Calculated properties

| Crystal | Space group | Case | Theory | Remark | Result |
|---|---|---|---|---|---|
| anatase TiO2 co-doped with 1 Zn substituting for Ti and 2 interstitial H per 16 formula units | - | lowest-energy configuration found, zero stress, space group P1, axes of the ideal anatase cell with a ≤ b | LDA | the same calculation in r2SCAN+rVV10 missed its lab check | soft-mode frequency along a 246 cm-1; soft-mode frequency along b 246 cm-1; soft-mode frequency along c 339 cm-1; soft-mode share of the ionic permittivity along a 0.14; soft-mode share of the ionic permittivity along b 0.22; soft-mode share of the ionic permittivity along c 0.49 |
| TiSi2(131) surface step CHOH(ad) → COH(ad) + H(ad) (Strukturbericht C54, Si/Ti-terminated, cell edges a < b < c) | - | - | RPBE//rev-vdW-DF2 | - | activation barrier from the adsorbed reactant 0.91 eV |
| interstitial Ta in a-SiCN:H with 39 at.% H | - | averaged over the lowest-energy site in each cell | DD-PBE0 on r2SCAN geometries | not checked against measurements; the glass is a bond-switching model | transition level above valence band (+2/+1) 1.39 eV; transition level above valence band (+1/0) 3.08 eV |
| ligand redistribution CoCl2(g) + SiH(CH3)3(g) → CoHCl(g) + SiCl(CH3)3(g) | - | - | PW6B95-D3(BJ)//ωB97X-D3(BJ) | not checked against measurements | reaction enthalpy at 298 K 43.8 kJ/mol |
| sapphire (Al2O3) | - | Cl(O)–Ga(Al) pair, charge 0, spin 1/2, about C1 symmetry, nucleus: Al with 5 O at 1.78 to 2.00 Å and 1 Cl at 2.13 Å, 4.18 Å from the atom with the most spin | r2SCAN on HSE06 geometries | this charge is never the stable one | quadrupole coupling eQVzz/h of ²⁷Al -4.55 MHz; net spin on the atom (in its Voronoi cell) 0.005 electrons |
| amorphous In-Ga oxide (In:Ga = 1:1) | - | O atom (neighbours Ga at 1.87 Å (which has 5 O), In at 2.13 Å (6 O), In at 2.20 Å (6 O), In at 2.31 Å (6 O)), defect-free, quenched sample 7 | LAK ΔSCF on r2SCAN geometries | not checked against measurements; a learned potential made the glass | core-level O 1s binding-energy shift (relative to its element's mean in the defect-free film) -0.13 eV |
| 4H-SiC(0001), with one OH on each top Si atom | - | ordered monolayer of the aminosilane C15H35NSi (O-H* + R-SiMe2(NMe2) → O-SiMe2R* + HNMe2, R = undecyl), 3.05 molecules per nm², 1 per cell | optB88-vdW on rev-vdW-DF2 geometries | not checked against measurements; on the hexagonally stacked one of this polytype's two terraces; the reference surface relaxed to a lower form | reaction energy per molecule (from the uncoated surface and the gas, negative if favourable) -1.29 eV |
| GaN(0001), with three F for every four top Ga atoms | - | etch step *GaF + *N + HF(g) + H2O(g) → *GaF-F + *N-H + H2O(g), where F is shared with Ga (HF splitting its H-F bond over GaF and N, with H2O as the proton's relay), at a site where one N atom starts bonded to Ga at 1.95, Ga at 1.97, Ga at 1.98, Ga at 1.99 Å, 1.05 nm² cell | RPBE//r2SCAN+rVV10 | not checked against measurements; a barrierless path may exist; a higher saddle may lie on the way; a lower path may exist; other bonds change too; the barrier may be largely the molecule's release from another site; the polar slab has an unscreened field; the saddle covers only a later part of the step | activation barrier (from the adsorbed state) 2.51 eV; transition-state energy (relative to the separated reactants) 0.70 eV |
| α-cristobalite SiO2(101) with a single-silanol surface concentration of 4.9 × 10¹⁴ cm⁻² | - | reaction O-GaEt2* + N2O → O-GaEt(OEt)* + N2 (oxidant's insertion; following O-H* + GaEt3 → O-GaEt2* + C2H6; the grafted Ga is bonded to one O and one OH of the surface), cell area 1.63 nm² | RPBE//r2SCAN+rVV10 | not checked against measurements | adsorption energy before reaction (negative if bound) 0.13 eV; reaction energy (from the separated reactants to the separated products) -2.80 eV; reaction energy (from the separated reactants to the adsorbed products, before desorption) -2.69 eV; desorption energy of the gaseous product -0.11 eV |
| Mo3Si | Pm-3n | Cu on Si's site | optB86b-vdW on r2SCAN geometries | not checked against measurements | solution energy (against bulk Cu and bulk Si) 1.40 eV |
| gas-phase DEA of SeH(hmds) releasing the bis(trimethylsilyl)amide anion and neutral SeH | - | hmds: bis(trimethylsilyl)amido | r2SCAN-D4//ωB97X-D3(BJ) | not checked against measurements | thermochemical threshold energy at 0 K -0.11 eV |
| H interstitial near the HfSiO4–Si(001) interface | - | 7.6 Å inside a-HfSiO4, from interface 2, the lower Si(001)/a-HfSiO4 interface, bonded to 1 O in the +1 charge state and to 1 Si in the -1 state | TASK | one site in one model; shallow levels aren't counted | stable charge across the gap of Si -1 e |
| Σ5 (310)[001] symmetric tilt coincidence-site-lattice boundary in CsCl-type IrAl with Co occupying the Al site | - | substitutional at the most compressed Al site, one solute per 0.85 nm² | r²SCAN | not checked against measurements | segregation energy from a substitutional site in bulk IrAl (negative if bound) 0.66 eV |
| protonolysis reaction SiCl3OH(g) + H2O(g) → SiCl2(OH)2(g) + HCl(g) | - | - | PBE0-D3(BJ)//ωB97X-D3(BJ) | - | reaction enthalpy at 298 K -16.8 kJ/mol |
| monoclinic HfO2 | - | Al(Hf)–Cu(i) pair, charge -1, spin 1/2, about C1 symmetry, nucleus: O with 4 Hf at 2.13 to 2.28 Å, 3.04 Å from the atom with the most spin | r2SCAN on HSE06 geometries | this charge is never the stable one; in a test radical the isotropic part was over 25% off the all-electron value | isotropic ¹⁷O hyperfine coupling a -16.7 MHz; axial ¹⁷O hyperfine coupling b (A∥ = a + 2b) -6.97 MHz |
| perovskite SrTiO3 with 4 Nd for Sr and 4 Al for Ti in 8 formula units | - | one quasi-random cell, stress-free, space group Cc, pseudocubic axes a ≤ b ≤ c, single domain at 0 K and fixed strain | r2SCAN+rVV10 with PBEsol's Born charges and ε∞ | this method missed its lab check; omits the quantum motion that keeps real SrTiO3 non-polar | mean static permittivity 41.3; static permittivity along a 41.6; static permittivity along b 41.1; static permittivity along c 41.1 |